Calculated properties

GaSiO3 (No. 162), under +2.25% shear between [1-100] and [0001]; LAK (remark: doubtful: the cell may not be fully relaxed); electron effective mass: 0.41 m_e
Sr2MoCdO6 (No. 225), at the lattice parameters of Sr2UCdO6; r2SCAN+D3(BJ); electron effective mass: 1.98 m_e
CaCdOS (No. 186), [0001] axis strained uniaxially by +1.5%; GGA-PBEsol; electron effective mass: 0.25 m_e
SnTiO3 (I4/m); TPSS; electron effective mass: 1.05 m_e
C3H7PO2 (No. 2), pressurized to 3 GPa; AK13; electron effective mass: 4.21 m_e
scandium oxide (No. 61), biaxial ε_∥ = +1.2%, (100) plane; r²SCAN; electron effective mass: 2.52 m_e
RbScS2 (No. 194); r²SCAN; electron effective mass: 0.71 m_e
KAlO2 (Pbca), -0.8% biaxial strain in the (001) plane; r²SCAN; electron effective mass: 0.43 m_e
ZnIn4P4Se (No. 160), +2.4% (0001) biaxial strain, out-of-plane dimension fixed; r²SCAN; electron effective mass: 0.07 m_e
C16H16N2S4 (No. 2), pressurized to 4 GPa; optB88-vdW; electron effective mass: 1.80 m_e
Ca2Cu2ZnO2S2 (I4/mmm), -1.5% biaxial strain in the (100) plane; r²SCAN; electron effective mass: 0.27 m_e
Na2BaSrB2O6 (Cm), +2% biaxial strain in the (100) plane, other dimensions held; GGA-PBEsol; electron effective mass: 0.50 m_e
Cs2KCrBrCl5 (No. 107); GGA-PBEsol; electron effective mass: 1.09 m_e
RbK4LiAs2 (No. 166); HLE16; electron effective mass: 0.26 m_e
C18H12N4 (No. 2), biaxial ε_∥ = -1.5%, (001) plane; HSE06+D3; electron effective mass: 1.63 m_e
cadmium selenide (No. 166), at the lattice parameters of CdTe; r2SCAN+D3(BJ); electron effective mass: 0.13 m_e [experiment: unstrained CdSe (wurtzite, P63mc): electron mass = 0.13 m_e (300 K)]
ferroelectric orthorhombic zirconia; r²SCAN (remark: doubtful); electron effective mass: 2.03 m_e
Hg3AsCl2Br (No. 6); v2-sregTM; electron effective mass: 0.11 m_e
BiSb5S2Te7 (Cm); r2SCAN+D3(BJ); electron effective mass: 0.21 m_e
aluminum tetraoxycarbide (No. 36), +2% (001) biaxial strain, out-of-plane dimension fixed; HSE; electron effective mass: 0.38 m_e
SiSSe (No. 14), [001] axis strained uniaxially by +1%; rMS-RPBEl; electron effective mass: 0.78 m_e
α-carbon tetrafluoride, pressurized to 6 GPa; HSE06+D3; electron effective mass: 0.63 m_e
Na2LiWO3H3 (No. 146); HLE16; electron effective mass: 3.75 m_e
Mg2La3YO8 (No. 38); MGGAC; electron effective mass: 0.55 m_e
AlSb (F-43m); AM05; electron effective mass: 0.32 m_e [experiment: electron mass = 0.39 m_e (zincblende, X minimum)]
sulfur (No. 15); r2SCAN+D3(BJ); electron effective mass: 0.79 m_e
GaS (R-3m); r2SCAN+D3(BJ); electron effective mass: 0.51 m_e
Hf2SnSiO8 (No. 35); GGA-PBEsol; electron effective mass: 0.47 m_e
Li2CaNb2O7 (I4/mmm); TASK; electron effective mass: 0.47 m_e
AgH2OCl (Pmma), +2% biaxial strain in the (001) plane, other dimensions held; LDA; electron effective mass: 0.36 m_e
LiGaC4N4 (No. 215); GGA-PBEsol (remark: doubtful); electron effective mass: 2.46 m_e
In2AlGaSe6 (No. 1), [001] axis strained uniaxially by +0.75%; r²SCAN; electron effective mass: 0.19 m_e